Computed values

When PbTi2SiO8 in P3m1 (at 4 GPa) is calculated with DFT (r2SCAN) (remark: doubtful), the hole effective mass (harmonic mean over directions) is 1.376 m0.
When ordered Mo<sub>0.75</sub>W<sub>0.25</sub>S<sub>2</sub> in No. 44 (uniaxial [001] strain of +1.5%) is calculated with PBE+D3(BJ), the unit cell dimension a is 3.140 Å, the b lattice parameter is 24.12 Å, the length of lattice vector c is 5.538 Å, the crystallographic density D<sub>x</sub> is 5.767 g/cc, the average nearest-neighbor distance ⟨d<sub>NN</sub>⟩ is 2.401 Å and the shortest S–neighbor distance in the first coordination shell is 2.399 Å.